First-principles data

Formula  Space group  Case  Theory  Nearest-neighbour distance of B in the bulk, charge state +1 [Å]  Löwdin partial charge of B in the bulk for the +1 charge state [e]
elemental silicon (Si)  Fd-3m  interstitial B at a vacancy Frank partial dislocation, Burgers vector 1/3⟨111⟩, line along ⟨110⟩, fault plane (111), core structure: 5/7 ring, with every atom fourfold, one defect per 15.4 Å of line  DFT (r2SCAN)  2.02  -0.68